Calculated properties

[HSE06 on r2SCAN geometries] F-43m InSb containing 9.0×10²⁰ cm⁻³ of S_Sb defects (6.25% of Sb sites), neutral dopants in a periodic supercell, lattice constants fixed at the undoped r2SCAN+rVV10 values, without SOC (remark: not checked against measurements): n/ND = 1, calculated host Eg without dopants = 0.315 eV
[DFT-r2SCAN] InGaZnO4 (R3m) with Br on 6.25% of the O sites (3.1×10²¹ cm⁻³), crystal with Ga and Zn in separate layers, periodic array of neutral dopants, site beside 1 Ga and 3 Zn, at the undoped r2SCAN lattice, site symmetry 3m, no spin-orbit coupling (remark: not checked against measurements; the structure may be peculiar to so small a cell): n/ND = 1
[LAK on r2SCAN geometries] W-doped cubic SrTiO3 (Pm-3m) with 12.5% of the Ti sites substituted (2.1×10²¹ cm⁻³), neutral dopants in a periodic supercell, undoped r2SCAN lattice parameters, without SOC (remark: not checked against measurements): n/ND = 2
[LAK on r2SCAN geometries] AlAs (F-43m) with 6.25% of the As atoms replaced by Se (1.4×10²¹ cm⁻³), neutral dopants in a periodic supercell, undoped r2SCAN lattice parameters, without SOC (remark: not checked against measurements): n/ND = 1
[TASK on r2SCAN geometries] InGaZnO4 (space group R3m) doped with 1.4×10²¹ cm⁻³ P on 11.1% of the Ga sites, Ga and Zn on separate crystal planes, periodically arranged neutral dopants, cell fixed to the undoped r2SCAN one, site point group m, spin-orbit interaction omitted (remark: not checked against measurements; another form is close in energy, and other methods may prefer it): n/ND = 2
[LAK on r2SCAN geometries] Hf_Mg-doped MgZnO2 (Pmc21) at 6.25% site fraction, 1.3×10²¹ Hf/cm³, chemically ordered alloy, periodic neutral impurities, r2SCAN lattice of the undoped host, spin-orbit coupling neglected (remark: not checked against measurements): n/ND = 2
[TASK on r2SCAN geometries] ZnO:P (P63mc, [P] = 1.2×10²¹ cm⁻³, 2.78% of Zn sites), periodic neutral dopants, r2SCAN lattice of the undoped material, dopant site symmetry m, SOC not included (remark: not checked against measurements; another form is close in energy, and other methods may prefer it; one dopant per cell can't show mixed charge states): n/ND = 1
[HSE06 on r2SCAN geometries] ZnO (P63mc) with Ge on 2.78% of the Zn sites (1.2×10²¹ cm⁻³), periodic array of neutral dopants, at the undoped r2SCAN lattice, site symmetry 3m, no spin-orbit coupling (remark: not checked against measurements; another form is close in energy, and other methods may prefer it): n/ND = 2
[LAK on r2SCAN geometries] In2O3 (Ia-3) with Ta on 1.56% of the In sites (4.8×10²⁰ cm⁻³), periodic array of neutral dopants, site beside 6 O, at the undoped r2SCAN lattice, site symmetry 2, no spin-orbit coupling (remark: not checked against measurements; another form is close in energy, and other methods may prefer it): n/ND = 2
[DFT-r2SCAN] Zn2SnO4 (P4122) with In at 1.5×10²¹ cm⁻³ on 6.25% of Zn sites, ordered neutral dopants, site CN = 6 (O neighbors), undoped-host lattice (r2SCAN), site sym. 2, w/o SOC (remark: not checked against measurements; another form is close in energy, and other methods may prefer it): n/ND = 1
[HSE06 on r2SCAN geometries] P-4m2 InAlP2 doped with 6.8×10^20 cm^-3 Te on P sites (3.12% substitution), chemically ordered alloy, periodic neutral impurities, r2SCAN lattice of the undoped host, spin-orbit coupling neglected (remark: not checked against measurements): n/ND = 1, calculated host Eg without dopants = 2.267 eV
[TASK on r2SCAN geometries] F-43m BAs containing 5.7×10²⁰ cm⁻³ of Te_As defects (1.56% of As sites), neutral dopants in a periodic supercell, undoped r2SCAN lattice parameters, without SOC (remark: not checked against measurements): n/ND = 1
[DFT-r2SCAN] La-doped cubic SrTiO3 (Pm-3m) with 6.25% of the Sr sites substituted (1.0×10²¹ cm⁻³), neutral dopants in a periodic supercell, undoped r2SCAN lattice parameters, without SOC (remark: not checked against measurements; forms that distort the whole host were lower): n/ND = 1
[HSE06 on r2SCAN geometries] Ta-doped cubic SrTiO3 (Pm-3m) with 6.25% of the Ti sites substituted (1.0×10²¹ cm⁻³), neutral dopants in a periodic supercell, undoped r2SCAN lattice parameters, without SOC (remark: not checked against measurements; forms that distort the whole host were lower): n/ND = 1
[LAK on r2SCAN geometries] P6₃mc phase of InN with 2.78% of its indium atoms replaced by tin (8.9×10²⁰ cm⁻³), neutral dopants in a periodic supercell, undoped r2SCAN lattice parameters, without SOC (remark: not checked against measurements): n/ND = 1
[HSE06 on r2SCAN geometries] Zr-substituted α-Ga2O3 (R-3c) ([Zr] = 2.6×10²¹ cm⁻³, 6.25% of Ga sites), neutral dopants in a periodic supercell, undoped r2SCAN lattice parameters, without SOC (remark: not checked against measurements; one dopant per cell can't show mixed charge states): n/ND = 1
[TASK on r2SCAN geometries] wurtzite-structure CdS (P6₃mc) with an Ga concentration of 1.2×10²¹ cm⁻³, i.e. 6.25% of the Cd replaced, neutral dopants in a periodic supercell, lattice constants fixed at the undoped r2SCAN+rVV10 values, without SOC (remark: not checked against measurements): n/ND = 1
[TASK on r2SCAN geometries] In2O3 (Ia-3) with Sb on 1.56% of the In sites (4.8×10²⁰ cm⁻³), periodic array of neutral dopants, site beside 6 O, at the undoped r2SCAN lattice, no spin-orbit coupling (remark: not checked against measurements): n/ND = 2
[LAK on r2SCAN geometries] F-doped anatase TiO2 (I41/amd) with 3.12% of the O sites substituted (1.8×10²¹ cm⁻³), neutral dopants in a periodic supercell, undoped r2SCAN lattice parameters, without SOC (remark: not checked against measurements): n/ND = 1
[HSE06 on r2SCAN geometries] cubic BN (F-43m) with Se on 3.12% of the N sites (2.7×10²¹ cm⁻³), periodic array of neutral dopants, at the undoped r2SCAN lattice, no spin-orbit coupling (remark: not checked against measurements): n/ND = 1, calculated host Eg without dopants = 5.785 eV
[TASK on r2SCAN geometries] Se_P-doped InAlP2 (P-4m2) at 6.25% site fraction, 1.4×10²¹ Se/cm³, chemically ordered alloy, periodic neutral impurities, r2SCAN lattice of the undoped host, spin-orbit coupling neglected (remark: not checked against measurements): n/ND = 1
[LAK on r2SCAN geometries] β-Ga2O3 (C2/m) with substitutional Ta_Ga at a concentration of 1.6×10²¹ cm⁻³ (4.17% of Ga sites), ordered array of neutral impurities, 6 nearest-neighbor O, pure host's r2SCAN lattice, local symmetry Cs, spin-orbit coupling neglected (remark: not checked against measurements; one dopant per cell can't show mixed charge states): n/ND = 1
[LAK on r2SCAN geometries] InSb (F-43m) with Te on 6.25% of the Sb sites (9.0×10²⁰ cm⁻³), periodic array of neutral dopants, at the undoped r2SCAN+rVV10 lattice, no spin-orbit coupling (remark: not checked against measurements): n/ND = 1
[LAK on r2SCAN geometries] CdTe (F-43m) with I on 3.12% of the Te sites (4.5×10²⁰ cm⁻³), periodic array of neutral dopants, at the undoped r2SCAN+rVV10 lattice, no spin-orbit coupling (remark: not checked against measurements): n/ND = 1
[LAK on r2SCAN geometries] ZnTe (F-43m) with 6.25% of the Te atoms replaced by Br (1.1×10²¹ cm⁻³), neutral dopants in a periodic supercell, lattice constants fixed at the undoped r2SCAN+rVV10 values, without SOC (remark: not checked against measurements): n/ND = 1
[TASK on r2SCAN geometries] heavily phosphorus-doped SnO2 (P42/mnm) with 2.08% tin-site substitution (5.7×10²⁰ cm⁻³), neutral dopants in a periodic supercell, undoped r2SCAN lattice parameters, without SOC (remark: not checked against measurements): n/ND = 1
[LAK on r2SCAN geometries] BAs (F-43m) with Sn on 3.12% of the B sites (1.1×10²¹ cm⁻³), periodic array of neutral dopants, at the undoped r2SCAN lattice, no spin-orbit coupling (remark: not checked against measurements): n/ND = 1
[LAK on r2SCAN geometries] anatase TiO2 (I41/amd) with Cl at 1.56% of the O positions and a dopant density of 9.1 × 10²⁰ /cm³, periodic neutral dopants, r2SCAN lattice of the undoped material, dopant site symmetry m, SOC not included (remark: not checked against measurements; another form is close in energy, and other methods may prefer it): n/ND = 1